Computed values

We ran PBEsol on monoclinic GeC3Si4O16 (No. 5) and found that its electron effective mass is 1.00 m_e.
When NaLaHfZrO6 (Cm) is calculated with mBJ (remark: doubtful), the electron effective mass is 4.03 m_e.